4H hexagonal Ag, -1.2% uniaxial strain parallel to [11-20]; HISS (remark: doubtful); energy relative to the unstrained cell: 0.369 meV/atom
Rb2NaP (P63/mmc), +1.5% biaxial strain in the (0001) plane, other dimensions held; DFT (r2SCAN); energy relative to the unstrained cell: 2.064 meV/atom; mean in-plane stress, positive in tension: 0.629 GPa
In3GaSe2S2 (R3m), biaxial ε∥ = +1%, (0001) plane; rVV10; energy relative to the unstrained cell: 1.382 meV/atom; mean in-plane stress, positive in tension: 0.789 GPa
Hf2SnS3Se3 (P3m1), biaxial ε∥ = -3%, (0001) plane; vdW-DF-C09; energy relative to the unstrained cell: 20.16 meV/atom; mean in-plane stress, positive in tension: -4.865 GPa
Pt2SSe (P-4m2), -1% uniaxial strain parallel to [110]; SG4; energy relative to the unstrained cell: 0.190 meV/atom; uniaxial stress, positive in tension: -0.291 GPa
ScAlO3 (P21/m), (100)-plane biaxial strain: +3%, cell clamped out of plane; DFT (r2SCAN) (remark: doubtful: two programs disagree under PBEsol); energy relative to the unstrained cell: 23.81 meV/atom
TlHF2 (R-3m), +1% uniaxial strain along [0001], other dimensions held; vdW-DF3-opt2; energy relative to the unstrained cell: 0.085 meV/atom; uniaxial stress, positive in tension: 0.336 GPa
Al2PSb (R3m), biaxial ε∥ = +1.2%, (0001) plane; DFT (LDA); energy relative to the unstrained cell: 2.924 meV/atom; mean in-plane stress, positive in tension: 1.686 GPa
Mg3HgS4 (P-43m), uniaxial strain ∥ [001]: -2.25%, transverse dimensions constant; DFT-PBEsol; energy relative to the unstrained cell: 2.628 meV/atom; uniaxial stress, positive in tension: -1.615 GPa
HfZr4S3Se7 (P3m1), +1% uniaxial strain along [11-20]; r²SCAN+D3(BJ); energy relative to the unstrained cell: 0.912 meV/atom; uniaxial stress, positive in tension: 1.175 GPa
TiSnO4 (I-4m2), biaxial ε∥ = +4.5%, (001) plane; DFT (r2SCAN); energy relative to the unstrained cell: 38.55 meV/atom; mean in-plane stress, positive in tension: 10.64 GPa
ZnIn4N4S (R3m), biaxial ε∥ = +2%, (0001) plane; PET-OMAD-S (machine-learned potential); energy relative to the unstrained cell: 9.143 meV/atom; mean in-plane stress, positive in tension: 4.402 GPa
BaScSiF (P4/nmm), biaxial ε∥ = -1.5%, (100) plane; DFT (r2SCAN); energy relative to the unstrained cell: 3.217 meV/atom; mean in-plane stress, positive in tension: -1.390 GPa
Na2Pb2S3 (C2/m), +1.5% uniaxial strain along [001]; PET-OMAD-S (machine-learned potential); energy relative to the unstrained cell: 0.522 meV/atom; uniaxial stress, positive in tension: 0.411 GPa
InGa3AsBi3 (Amm2), biaxial ε∥ = +0.5%, (001) plane; MACE-MPA-0+D3(BJ) (machine-learned potential); energy relative to the unstrained cell: 0.219 meV/atom; mean in-plane stress, positive in tension: 0.227 GPa
rhombohedral InSe, +1.5% uniaxial strain parallel to [1-100]; PBEsol+D3; energy relative to the unstrained cell: 1.066 meV/atom; uniaxial stress, positive in tension: 0.795 GPa